{"formula": "Nb8Pd", "case": "(001)-cut slab, approx. thickness: 14 Å, orientation: {110} (parent cubic basis)", "xc": "DFT-LDA", "work function [eV]": 4.78}
{"formula": "ScZrBi", "case": "(001) film, about 8 Å thick (on the ordered crystal's own axes)", "xc": "mTASK", "work function [eV]": 1.87}
{"formula": "ScAu3", "sg": "Pmmn", "case": "(100) surface, 4.8 Å film", "xc": "WC", "work function [eV]": 4.39}
{"formula": "Au8Ag3", "case": "(100)-cut slab, film thickness ~13 Å, {510}-oriented with respect to the parent cubic axes, Pt in place of the outermost Au", "xc": "HSE06 hybrid DFT", "work function [eV]": 4.96}
{"formula": "Ag2GaS3 (010)", "sg": "Cc, #9", "case": "d_slab = 17.9 Å", "xc": "HSE06 hybrid DFT", "work function [eV]": 6.47}
{"formula": "MgZr2Ir3 (110)", "sg": "P4/mmm, #123", "case": "d_slab = 9.3 Å", "xc": "rMS-RPBEl", "work function [eV]": 4.17}
{"formula": "Pt4Si (100)", "sg": "P4/nmm, #129", "case": "d_slab = 5.9 Å", "xc": "BLYP", "work function [eV]": 4.94}
{"formula": "TiGa2 (001)", "sg": "I41/amd, #141", "case": "d_slab = 12.1 Å", "xc": "OFR2", "work function [eV]": 4.02}